DFT results

Li3MgGeP3 (Cm) / DFT-r2SCAN / theoretical band gap Eg: 0.7 eV
Na2Zn3Ge3P4S4 (P-4) / DFT-HSE06 / theoretical band gap Eg: 2.2 eV
AgMg2ScS4 (I4/mmm) / r²SCAN+rVV10 / theoretical band gap Eg: 0.2 eV
YCo4Sn3Sb9 (Cm) / r²SCAN+rVV10 / theoretical band gap Eg: 0.1 eV
MgZnSi2P4 (Pc) / r²SCAN+rVV10 / theoretical band gap Eg: 1.9 eV
AuZn2AlPo4 (I-42m) / DFT-HSE06 / theoretical band gap Eg: 0.0 eV
CsNiO2 (P622) / r²SCAN+U / theoretical band gap Eg: 1.5 eV
Sc2Si2O7 (P-1) / r²SCAN+rVV10 / theoretical band gap Eg: 4.5 eV